DFT results

DFT-PBE run on hexagonal NbMnC₂ (space group P6₃/mmc, No. 194), (101̄0) surface, 9.8 Å thick film (remark: doubtful: it includes the strain energy of another functional's geometry) finished: surface formation energy = 1.7 J/m^2
PBEsol+U run on HfTiO4 (space group Pmn21) finished: calculated minimum vertical band gap = 3.777 eV
PET-MAD-S 1.6 (machine-learned potential) run on MoGeSi (space group Cmmm) finished: formation enthalpy = -0.2 eV/atom
DFT (LDA) run on orthorhombic ordered Hf₀.₅Ti₀.₅Si (space group Pmc2₁, No. 26) finished: DOS within ~0.2 eV of E_F = 0.275 states/eV per atom
SevenNet-0+D3(BJ) (machine-learned potential) run on tetragonal Al₂GaInN₄ (space group P4̄2m, No. 111), neutral vacancy on the Ga sublattice, vs. pure elements, 32 atoms/cell finished: formation energy E_f = 7.5 eV
LAK run on trigonal Al₂Ga₂N₃As (space group P3m1, No. 156) finished: DOS within ~0.4 eV of E_F = 0.100 states/eV per atom
DFT (LDA) run on monoclinic MgSiO₃ (space group C2/m, No. 12), (001) surface, 5.5 Å thick film finished: valence band maximum below the vacuum level = 6.7 eV
vdW-DF-cx run on monoclinic WNbSe₄ (space group Cm, No. 8), 2D slab, 1 ML finished: DOS within ~0.2 eV of E_F = 0.604 states/eV per atom